According to harmonic transition-state theory on RPBE//rev-vdW-DF2, SiH$_{2}$(ads) → SiH(ads) + H(ads) on the Mo(111) surface has a log10 of the forward rate constant in s⁻¹ at 200 °C of 12.1, a log10 of the forward rate constant in s⁻¹ at 300 °C of 12.3, a log10 of the forward rate constant in s⁻¹ at 400 °C of 12.5 and a 300 °C reverse rate constant per site at unit coverages, log10(k/s⁻¹) of 8.9.

At the harmonic transition-state theory on r²SCAN+rVV10//rev-vdW-DF2 level, the dissociation of cyclo[CH$_{2}$CH$_{2}$CH$_{2}$CHCH$_{2}$CH$_{2}$CHCH]* into COD* and H* on the Ru(0001) surface (cod: 1,5-cyclooctadiene) (remark: the same calculation in rev-vdW-DF2 missed its lab check on barriers) shows a log10 of the forward rate constant in s⁻¹ at 200 °C of 8.7, a log10 of the forward rate constant in s⁻¹ at 300 °C of 9.5, a log10 of the forward rate constant in s⁻¹ at 400 °C of 10.1 and a 300 °C reverse rate constant per site at unit coverages, log10(k/s⁻¹) of 4.9.